Crystal & Space group & Functional & avg. distance from Hg to its 5 NNs [Å] \\
\hline
Hg$_{3}$La$_{2}$Mg$_{4}$Zn & Amm2, #38 & PBEsol & 2.811 \\